Simulation summary

At the rVV10 level, C24H14N2O2S2 (P21/c) (remark: doubtful) shows an electron effective mass m* of 3.40 m0.

According to mTASK, 3R-AlCuO2 has an electron effective mass m* of 0.73 m0.

At the GLLB-SC level, Li3TaO4 (Pmn21) (at 2.5 GPa) shows an electron effective mass m* of 1.21 m0.

According to r2SCAN meta-GGA, Cu2O2Sr (I41/amd) has an electron effective mass m* of 0.53 m0.

At the GLLB-SC level, Mg4S7SeZn4 (P3m1) shows an electron effective mass m* of 0.24 m0.

According to r2SCAN meta-GGA, AuSeTl (Cmcm) has an electron effective mass m* of 0.28 m0.

At the vdW-DF level, ordered Al0.75Ga0.25O (C2) ((001) in-plane biaxial strain of +2%) (remark: doubtful) shows an electron effective mass m* of 0.95 m0.

According to rMS-RPBEl, Pt3SSe9Zr2 (Cm) has an electron effective mass m* of 0.66 m0.